DFT results

Task: estimate the r²SCAN+rVV10 result for CuGe (space group P63/mmc).
Answer: upper edge of the occupied d band -2.77 eV

Task: estimate the r2SCAN meta-GGA result for Pt3Ga3Sn4 (space group Im-3m).
Answer: upper edge of the occupied d band -2.74 eV

Task: estimate the r2SCAN meta-GGA result for MgCuGa (space group Pnma, orthorhombic).
Answer: upper edge of the occupied d band -2.87 eV

Q: What does r2SCAN meta-GGA give for BaPd$_{2}$As$_{2}$ (space group P4/mmm, tetragonal)?
A: The upper edge of the occupied d band is -1.03 eV.

Task: estimate the r2SCAN meta-GGA result for Li$_{2}$Pt$_{2}$Al$_{3}$Sn (space group R3m, rhombohedral).
Answer: upper edge of the occupied d band -2.84 eV